DFT results

[HSE06] Zn2OCl2 [Fddd, no. 70], +1.5% uniaxial strain along [001]: calculated bandgap = 3.87 eV
[MS0] Pd3Te8 [R-3, no. 148], at 2 GPa: average volume per atom = 23.8 A^3/atom